Simulation summary

Within ωB97M-V//r²SCAN+rVV10, the reaction Al(HCOO)3* → Al(HCOO)3(g) at the added Al atom (originally bonded to 5 F) on (01-12) face of α-AlF3 after addition of one AlF3 formula unit (A = 1.92 nm² per surface cell) (remark: not checked against measurements; a state may be metastable) is found to have a desorption energy of the volatile etch product of 4.01 eV.
Within ωB97M-V//r²SCAN+rVV10, the reaction AlCl3(NH3)* + 3 H* (on O) → Al vacancy holding 3 H + AlCl3(NH3)(g) at a top Al atom (originally bonded to 3 O) on adsorbate-free amorphous Al2O3 (A = 1.11 nm² per surface cell) (remark: not checked against measurements; a state may be metastable; one patch of a glass that a learned potential made) is found to have a desorption energy of the volatile etch product of 2.57 eV.
Within HSE06-D3(BJ)//r²SCAN+rVV10, the reaction InI* + 2 F* → In vacancy + InF2I(g) at a top In atom (originally bonded to 3 O and 3 F) on bixbyite-structure In2O3(111) fluorinated to 3.4 F per nm² (A = 1.78 nm² per surface cell) (remark: not checked against measurements) is found to have a desorption energy of the volatile etch product of 5.98 eV.
Within ωB97M-V//r²SCAN+rVV10, the reaction Zn(CH3)* + F* → ZnF(CH3)(g) at the added Zn atom (originally bonded to 5 F) on ZnF2(110) with one added ZnF2 unit (1.65 nm² cell) (remark: not checked against measurements) is found to have a desorption energy of the volatile etch product of 1.68 eV.
The reaction Hf(CH3)* + 3 F* → Hf vacancy + HfF3(CH3)(g) at a top Hf atom (originally bonded to 6 F) on HfF4 (amorphous) (A = 1.39 nm² per surface cell) was studied in HSE06-D3(BJ)//r²SCAN+rVV10 (remark: not checked against measurements; one site of one small amorphous model), where its desorption energy of the volatile etch product equals 2.66 eV.
Within r²SCAN+rVV10, the reaction Hf(CH3)3* + F* → Hf vacancy + HfF(CH3)3(g) at a top Hf atom (originally bonded to 5 F and 1 O) on a-HfO2 with an areal fluorine density of 6.7×10¹⁴ cm⁻² (A = 1.19 nm² per surface cell) (remark: not checked against measurements; one patch of a glass that a learned potential made; the surface is metastable, as it has a lower form) is found to have a desorption energy of the volatile etch product of 3.67 eV.
The reaction Sc(acac)2* + F* → Sc vacancy + ScF(acac)2(g) at a top Sc atom (originally bonded to 6 F) on sixfold-coordinated site on ScF3(100) (A = 1.62 nm² per surface cell) was studied in RPBE//r²SCAN+rVV10 (remark: not checked against measurements; a state may be metastable; crowded by its periodic images; includes a rearrangement of the surface; the vacancy's form may be peculiar to r2SCAN+rVV10), where its desorption energy of the volatile etch product equals 2.42 eV.
The reaction Ga(SCH3)* + 2 F* → Ga vacancy + GaF2(SCH3)(g) at a top Ga atom (originally bonded to 3 F and 2 O) on fluorinated β-Ga2O3 (010) surface with an F coverage of 11.6 nm⁻² (A = 1.37 nm² per surface cell) was studied in HSE06-D3(BJ)//r²SCAN+rVV10 (remark: not checked against measurements; the surface is metastable, as it has a lower form), where its desorption energy of the volatile etch product equals 5.09 eV.